| crystal | space group | case | theory | remark | result |
|---|---|---|---|---|---|
| ordered Hf₀.₅Zr₀.₅O₂ | Pc, monoclinic | defect pair of an O vacancy defect and Mg substituting for Hf, on the O site with 2 Hf + 1 Zr neighbours at a mean 2.11 Å, net spin 1 μB at charge +1 and 0 μB at charge 0 | HISS | one charge is never the lowest (negative U); such values missed their lab check | reorganisation energy λ for q = +1, starting at the q = 0 equilibrium geometry 1.48 eV; SHR in charge state +1, from the geometry of charge state 0 38; 1D effective phonon energy ħΩ, charge +1, +1/0 CCD 35 meV; reorganisation energy λ for q = 0, starting at the q = +1 equilibrium geometry 1.56 eV; SHR in charge state 0, from the geometry of charge state +1 36; 1D effective phonon energy ħΩ, charge 0, +1/0 CCD 39 meV |
| 4H-SiC | P6₃mc, hexagonal | defect pair of O at an interstitial site and a Si vacancy defect, on the quasi-cubic site of Si, net spin 1 μB at charge -1 and 0 μB at charge -2, in a metastable form at charge -1 | DFT-r2SCAN | the same atoms are lower as another defect; such values missed their lab check | reorganisation energy λ for q = -1, starting at the q = -2 equilibrium geometry 0.33 eV; SHR in charge state -1, from the geometry of charge state -2 4.7; 1D effective phonon energy ħΩ, charge -1, -1/-2 CCD 61 meV; reorganisation energy λ for q = -2, starting at the q = -1 equilibrium geometry 0.32 eV; SHR in charge state -2, from the geometry of charge state -1 4.6; 1D effective phonon energy ħΩ, charge -2, -1/-2 CCD 61 meV |
| alpha-Al2O3 | R-3c | interstitial Cu, net spin 0 μB at charge +1 and 1 μB at charge 0 | DFT-r2SCAN | one charge is never the lowest (negative U); such values missed their lab check | reorganisation energy λ for q = +1, starting at the q = 0 equilibrium geometry 1.94 eV; SHR in charge state +1, from the geometry of charge state 0 58; 1D effective phonon energy ħΩ, charge +1, +1/0 CCD 29 meV; 1D effective phonon energy ħΩ, charge 0, +1/0 CCD 26 meV; emission linewidth at 0 K for hole capture by the 0 charge state 0.65 eV |
| monoclinic InGaZnO₄ | P2/m, monoclinic | defect pair of Li substituting for Zn and F substituting for O, with its cations ordered, on the O site with 3 In + 1 Zn neighbours at a mean 2.12 Å, net spin 2 μB at charge +2 and 1 μB at charge +1 | DFT-HSE06 | one charge would lose its carrier to a band; from an extrapolated curve; such values missed their lab check | reorganisation energy λ for q = +2, starting at the q = +1 equilibrium geometry 0.89 eV; SHR in charge state +2, from the geometry of charge state +1 27 |
| monoclinic ZrO₂ | P2₁/c, monoclinic | Au substituting for Zr, net spin 0 μB at charge +1 and 1 μB at charge 0 | DFT-HSE06 | one charge is never the lowest (negative U); such values missed their lab check | reorganisation energy λ for q = 0, starting at the q = +1 equilibrium geometry 2.63 eV |
| monoclinic HfO₂ | - | defect pair of F substituting for O and Ba substituting for Hf, on the O site with 3 Hf neighbours at a mean 2.08 Å, net spin 1 μB at charge -2 and 0 μB at charge -3 | DFT-HSE06 | it has rearranged away from the named sites; one charge is never the lowest (negative U); such values missed their lab check | reorganisation energy λ for q = -2, starting at the q = -3 equilibrium geometry 0.88 eV; SHR in charge state -2, from the geometry of charge state -3 24; 1D effective phonon energy ħΩ, charge -2, -2/-3 CCD 29 meV; reorganisation energy λ for q = -3, starting at the q = -2 equilibrium geometry 0.78 eV; SHR in charge state -3, from the geometry of charge state -2 20; 1D effective phonon energy ħΩ, charge -3, -2/-3 CCD 29 meV |
| cubic Y₂O₃ | Ia3̄, cubic | Sn substituting for Y, on the Y site with 6 O neighbours at a mean 2.28 Å, net spin 1 μB at charge 0 and 0 μB at charge -1 | DD-r2SCAN | one charge is never the lowest (negative U); such values missed their lab check | reorganisation energy λ for q = 0, starting at the q = -1 equilibrium geometry 1.49 eV; SHR in charge state 0, from the geometry of charge state -1 36; 1D effective phonon energy ħΩ, charge 0, 0/-1 CCD 38 meV; reorganisation energy λ for q = -1, starting at the q = 0 equilibrium geometry 1.46 eV; SHR in charge state -1, from the geometry of charge state 0 37; 1D effective phonon energy ħΩ, charge -1, 0/-1 CCD 35 meV |
| β-Ga₂O₃ | C2/m, monoclinic | defect pair of H at an interstitial site and S substituting for O, on the O site with 3 Ga neighbours at a mean 1.91 Å, net spin 0 μB at charge +3 and 1 μB at charge +2 | DFT-r2SCAN | one charge is never the lowest (negative U); the pair isn't bound at some charges; from an extrapolated curve; such values missed their lab check | reorganisation energy λ for q = +3, starting at the q = +2 equilibrium geometry 1.99 eV; reorganisation energy λ for q = +2, starting at the q = +3 equilibrium geometry 2.50 eV |
| β-Si₃N₄ | - | defect pair of a N vacancy defect and C substituting for Si, on the N site with 3 Si neighbours at a mean 1.74 Å, net spin 0 μB at charge -1 and 1 μB at charge -2, in a metastable form at charge -2 | DD-r2SCAN | such values missed their lab check | reorganisation energy λ for q = -1, starting at the q = -2 equilibrium geometry 1.04 eV; SHR in charge state -1, from the geometry of charge state -2 20; 1D effective phonon energy ħΩ, charge -1, -1/-2 CCD 45 meV; reorganisation energy λ for q = -2, starting at the q = -1 equilibrium geometry 0.89 eV; SHR in charge state -2, from the geometry of charge state -1 18; 1D effective phonon energy ħΩ, charge -2, -1/-2 CCD 41 meV |
| hexagonal La₂O₃ | P3̄m1, trigonal | O self-interstitial, net spin 0 μB at charge 0 and 1 μB at charge -1, in a metastable form at charge -1 | DFT-r2SCAN | one charge is never the lowest (negative U); depends on the cell's size; such values missed their lab check | reorganisation energy λ for q = 0, starting at the q = -1 equilibrium geometry 0.87 eV; SHR in charge state 0, from the geometry of charge state -1 25; 1D effective phonon energy ħΩ, charge 0, 0/-1 CCD 29 meV; 1D effective phonon energy ħΩ, charge -1, 0/-1 CCD 25 meV |
| tetragonal SrTiO3 | I4/mcm | Zn on Ti's site, net spin 0 μB at charge 0 and 1 μB at charge -1 | DD-r2SCAN | one charge is never the lowest (negative U); depends on the cell's size; may include a distortion of the host itself; from an extrapolated curve; such values missed their lab check | reorganisation energy λ for q = 0, starting at the q = -1 equilibrium geometry 2.90 eV; reorganisation energy λ for q = -1, starting at the q = 0 equilibrium geometry 4.15 eV |
| wurtzite AlN | - | vanadium substituting for Al, net spin 0 μB at charge +2 and 1 μB at charge +1 | DD-r2SCAN | such values missed their lab check | reorganisation energy λ for q = +2, starting at the q = +1 equilibrium geometry 0.82 eV; SHR in charge state +2, from the geometry of charge state +1 9.2; 1D effective phonon energy ħΩ, charge +2, +2/+1 CCD 84 meV; reorganisation energy λ for q = +1, starting at the q = +2 equilibrium geometry 0.85 eV; SHR in charge state +1, from the geometry of charge state +2 9.7; 1D effective phonon energy ħΩ, charge +1, +2/+1 CCD 82 meV |